First-principles data

tetragonal strontium titanium oxide (space group I4/mcm), Ti-site Ag, charge -2, spin 1/2, about Ci symmetry, nucleus: Ti with 6 O at 1.84 to 2.01 Å, 3.89 Å from the atom with the most spin, mean of 2 alike / r2SCAN on HSE06 geometries (remark: hardly checked against measurements for such a metal; some of the distortion may be the host's own; in a test radical the isotropic part was over 25% off the all-electron value) / isotropic hyperfine parameter a for ⁴⁷Ti: -11.8 MHz / dipolar hyperfine constant T for ⁴⁷Ti (A∥ = a_iso + 2T): -1.79 MHz
rutile titania, pair made of O-site F and O-site F, charge +1, spin 1/2, about C1 symmetry, nucleus: Ti with 6 O at 2.01 to 2.04 Å, with the most spin / HSE06 hybrid DFT (remark: hardly checked against measurements for such a metal; this charge is never the stable one; much of the isotropic part may be the PAW potential's error; the orbital term is left out, and may be large) / isotropic hyperfine parameter a for ⁴⁷Ti: 29.6 MHz